Ir(111) with a quarter monolayer of O adsorbed at fcc hollows in a (2×2) pattern, Br atom (bonded to Si, and to Ir of the surface; one of 3 alike) of intact adsorbed SiBr4, surface concentration Γ = 0.98 nm⁻² by r2SCAN on r2SCAN+rVV10 geometries (remark: at best metastable, as a reacted form is lower) -> ground-state partial charge on Br from Bader analysis -0.37 e, Q_Bader of Br (final state, incl. core-hole charge) 0.07 e, extra electrons in the adsorbate's Bader volumes with the core hole relative to the ground state (overestimate of charge transfer) 0.71, peak-to-peak variation of the initial-state bromine 3d5/2 shift among like atoms 0.11 eV